Computed values

The Ge_Si–Al_Si pair in α-quartz silicon(IV) oxide (space group P3221, No. 154) (charge 0, spin 1/2, about C1 symmetry, nucleus: Al with 4 O at 1.69 to 1.84 Å, part of the defect, 1.84 Å from the atom with the most spin) was studied in HSE06 (remark: HSE06, which gave the structure, may spread the hole too far), where its quadrupole coupling eQVzz/h of ²⁷Al equals 15.6 MHz, its field-gradient asymmetry η equals 0.37, its net spin on the atom (in its Voronoi cell) equals -0.013 electrons, its net s spin on the atom (in its PAW sphere) equals -0.003 electrons, its net p spin on the atom (in its PAW sphere) equals -0.007 electrons and its net d spin on the atom (in its PAW sphere) equals -0.004 electrons. wurtzite AlN with 8.33% Mg and 8.33% Hf on the cation sublattice ((0001) film at -3% biaxial strain, one quasi-random Al40Mg4Hf4N48 cell) was studied in r2SCAN+rVV10, where its volume per cation site equals 20.92 Å³, its c/a ratio equals 1.660, its mean internal parameter u equals 0.3763 and its mean in-plane stress (positive if tensile) equals -13.8 GPa. Within r2SCAN-D4//PBE0-D3(BJ), the gas-phase reaction [BMe2Cl]2 → 2 BMe2Cl (remark: not checked against measurements; the dimer is a loose pair) is found to have a dissociation enthalpy at 298 K of 11.6 kJ/mol. Within optB88-vdW//rev-vdW-DF2, decomposition of adsorbed CCHC(C)CHCHCC to adsorbed CCHCCHCHCC and adsorbed atomic carbon on the Ru(0001) surface (remark: the same calculation in rev-vdW-DF2 missed its lab check) is found to have an activation barrier from the adsorbed reactant of 1.10 eV. An In atom (neighbours O at 2.02, 2.06, 2.15, 2.22 and 2.53 Å; nearest metal Ga at 2.98 Å; 3.55 Å from the defect) at interstitial H (charge +1; as a hydroxyl; nearest metals Ga at 2.3 Å, Ga at 2.5 Å, Zn at 2.6 Å, In at 2.7 Å and Zn at 3.2 Å) in amorphous In-Ga-Zn-O (In:Ga:Zn = 2:2:1) was studied in LAK ΔSCF on r2SCAN geometries (remark: not checked against measurements; a learned potential made the glass; without the cell's charged background, about 0.2 eV higher per unit of positive charge), where its core-level In 3d binding-energy shift (relative to its element's mean in the defect-free film) equals 0.69 eV. Within ωB97M-V//ωB97X-D3(BJ), CH3⁺ formation by elimination of neutral CHF2O from gas-phase CHF2OCH3⁺ (parent molecule: difluoromethyl methyl ether) (remark: not checked against measurements) is found to have a dissociation energy at 0 K of 2.67 eV. the aqueous conversion of [ReO2(O2)(OH)(H2O)] (roughly octahedral, singlet, ligand bound by 2 O) to [ReO3(HO2)] (tetrahedral, singlet, ligand bound by 1 O, protonated at O) (balanced by liquid water; ligand, in any protonation state: peroxide) was studied in ωB97M-V/SMD//B3LYP-D4 with no outer waters (remark: not checked against measurements), where its standard Gibbs energy change at 25 °C equals -6.5 kJ/mol. Within PBEsol, wurtzite GaN with 4.17% Mg and 4.17% Sn on the cation sublattice (stress-free, one quasi-random Ga44Mg2Sn2N48 cell, single domain) (remark: not checked against measurements) is found to have an elastic constant C11 of 329 GPa, an elastic constant C12 of 125 GPa, an elastic constant C13 of 92 GPa, an elastic constant C33 of 360 GPa and an elastic constant C44 of 87 GPa.